Calculated properties

formula	symmetry	system	method	e²qQ/h for ⁶⁹Ga [MHz]	nuclear quadrupole coupling asymmetry η	net spin within the atom's Voronoi cell [electrons]	spin-up minus spin-down s occupation in the atom's PAW sphere [electrons]	integrated p spin density inside the atomic PAW sphere [electrons]	atomic d spin population ρ$_d$ (PAW sphere) [electrons]
wurtzite GaN	P63mc	As on N's site next to a vacancy of N, charge 0, spin 1/2, about Cs symmetry, nucleus: Ga with 3 N at 1.95 to 1.97 Å and 1 Ga at 2.61 Å, 3.21 Å from the atom with the most spin	HSE06	20.5	0.67	0.100	0.024	0.036	0.009